Simulation summary

## pristine W(110), reaction Hf(NMe2)4 → C8H23HfN4* + H* (by C-H scission; Hf(NMe2)4 = tetrakis(dimethylamido)hafnium), 1.13 nm² surface unit cell, gas-phase pressure of 10 Pa
transition-state theory on optB88-vdW//r2SCAN+rVV10 results
remark: r2SCAN+rVV10 missed its lab check on sticking probabilities
Arrhenius activation energy of the reaction from the adsorbed state (250 °C): 0.33 eV
log10 of the rate constant of the reaction from the adsorbed state in s⁻¹ (250 °C): 10.1
log10 of the reverse rate constant in s⁻¹ (250 °C): 2.7
log10 of the reaction probability per collision (250 °C): 0.0

## pristine Cu(111), reaction CH3S* + H2O → MeSH + OH* at a full inhibitor layer of methanethiol (bound by MeSH → CH3S* + ½ H2; 6.1 per nm²), 1.48 nm² surface unit cell, gas-phase pressure of 10 Pa
transition-state theory on optB88-vdW//r2SCAN+rVV10 results
remark: r2SCAN+rVV10 missed its lab check on layers' densities and losses; a higher saddle may lie on the way; a lower path may exist
Arrhenius activation energy of the reaction from the adsorbed state (250 °C): 0.76 eV
log10 of the rate constant of the reaction from the adsorbed state in s⁻¹ (250 °C): 2.7
log10 of the reverse rate constant in s⁻¹ (250 °C): 12.8
log10 of the reaction probability per collision (250 °C): -9.7

## a-SiO2 (4.1 OH/nm²), reaction [C4H9O3P]H* + Mo(NtBu)2(NMe2)2 → [C4H9O3P]Mo(NtBu)2(NMe2)* + HNMe2 (Mo(NtBu)2(NMe2)2 = bis(tert-butylimido)bis(dimethylamido)molybdenum) at a full inhibitor layer of butylphosphonic acid (bound by BuPO3H2 + OH* → PC4H10O3* + H2O; 3.4 per nm²), less one molecule per cell,, 1.45 nm² surface unit cell, gas-phase pressure of 10 Pa
transition-state theory on HSE06-D3(BJ)//r2SCAN+rVV10 results
remark: not checked against measurements; a lower path may exist; from a constrained structure, not a true saddle; one patch of a glass that a learned potential made; the slab has a lower form; the top may be a constrained point on the way into the layer; with estimated vibrations
Arrhenius activation energy of the reaction from the adsorbed state (250 °C): 0.43 eV
log10 of the rate constant of the reaction from the adsorbed state in s⁻¹ (250 °C): 3.6
log10 of the reaction probability per collision (250 °C): -6.8

## pristine Ru(0001), reaction HfCl4 → HfCl3* + Cl* at a full inhibitor layer of 1,2,4-triazole (bound by triazole → C2H3N3*; 3.8 per nm²), 1.57 nm² surface unit cell, gas-phase pressure of 10 Pa
transition-state theory on optB88-vdW//r2SCAN+rVV10 results
remark: not checked against measurements; an unconfirmed saddle; the inhibitors move aside, over an unknown barrier; with estimated vibrations
Arrhenius activation energy of the reaction from the adsorbed state (250 °C): 0.83 eV
log10 of the rate constant of the reaction from the adsorbed state in s⁻¹ (250 °C): 5.1
log10 of the reverse rate constant in s⁻¹ (250 °C): 7.7
log10 of the forward rate per site in s⁻¹, ignoring the reverse reaction (250 °C): 4.1